DFT results

G0W0 from r²SCAN predicts that monoclinic PtSiS (No. 14) has an excess of the least direct gap over the band gap by G0W0 from r2SCAN of 0.45 eV.